Calculations on Ge3SnC4 (Pm) with TM yield a near-Fermi-level density of states (DOS, window half-width ≈ 0.2 eV) of 0.245 states/eV per atom.
Calculations on Rh<sub>3</sub>P<sub>2</sub> (P-4m2, No. 115) with PBEsol yield a near-Fermi-level density of states (DOS, window half-width ≈ 0.2 eV) of 0.500 states/eV per atom.
Calculations on Mg<sub>2</sub>HfPb (P4/mmm, No. 123) (sheared by +6.75% between the [100] and [001] axes) with MS0 yield a near-Fermi-level density of states (DOS, window half-width ≈ 0.2 eV) of 0.460 states/eV per atom, a ⟨v<sub>F</sub>⟩ of 5.933 10⁵ m/s, a total energy per atom referenced to zero strain of 15.01 meV per atom and a shearing stress (τ) of 3.317 GPa.
Calculations on trigonal BaSrIrZn6 (P3m1, #156) with BEEF-vdW yield a near-Fermi-level density of states (DOS, window half-width ≈ 0.2 eV) of 0.477 states/eV per atom.
Calculations on Mn<sub>3</sub>STe<sub>2</sub> (Imm2, No. 44) (in the unit cell of Zn<sub>3</sub>STe<sub>2</sub>) with PBEsol yield a near-Fermi-level density of states (DOS, window half-width ≈ 0.2 eV) of 0.800 states/eV per atom, an electron spin polarization in an energy window around E<sub>F</sub> of -29.17 % and a max. atomic spin moment m<sub>s</sub> of 4.038 Bohr magnetons.
With PBEsol, we obtain for Al<sub>4</sub>N<sub>2</sub>PAs (R3m, No. 160) ((11-20) biaxial strain, ε<sub>∥</sub> = +3.6%, ε<sub>⊥</sub> = 0) a near-Fermi-level density of states (DOS, window half-width ≈ 0.2 eV) of 0.137 states/eV per atom, a total energy per atom referenced to zero strain of 30.40 meV per atom and an average in-plane stress (σ<sub>xx</sub> + σ<sub>yy</sub>)/2 (tensile > 0) of 8.114 GPa.
Calculations on Cr<sub>3</sub>Ru<sub>7</sub> (C2/m, No. 12) with PBEsol yield a near-Fermi-level density of states (DOS, window half-width ≈ 0.2 eV) of 1.204 states/eV per atom.
Calculations on MoWSe6 (P4mm) with AM05 (remark: doubtful) yield a near-Fermi-level density of states (DOS, window half-width ≈ 0.2 eV) of 0.298 states/eV per atom.
Calculations on Fe<sub>2</sub>Co<sub>2</sub>Al (R-3m, No. 166) with HSE03 yield a near-Fermi-level density of states (DOS, window half-width ≈ 0.2 eV) of 0.297 states/eV per atom, an electron spin polarization in an energy window around E<sub>F</sub> of -22.95 % and a max. atomic spin moment m<sub>s</sub> of 3.023 Bohr magnetons.
Calculations on TaNbWMo (F-43m) (+2.25% uniaxial strain along [001], other dimensions held) with PBEsol yield a near-Fermi-level density of states (DOS, window half-width ≈ 0.2 eV) of 0.641 states/eV per atom, a ⟨v<sub>F</sub>⟩ of 7.404 10⁵ m/s, a total energy per atom referenced to zero strain of 8.729 meV per atom and a longitudinal stress in uniaxial tension (+) or compression (−) of 7.985 GPa.
With OFR2, we obtain for LaRu<sub>2</sub>Ga (Cmcm, No. 63) a near-Fermi-level density of states (DOS, window half-width ≈ 0.2 eV) of 0.780 states/eV per atom.
With N12, we obtain for ordered In<sub>0.8</sub>Ga<sub>0.2</sub>P<sub>0.4</sub>Sb<sub>0.6</sub> (C2, No. 5) a near-Fermi-level density of states (DOS, window half-width ≈ 0.2 eV) of 0.423 states/eV per atom.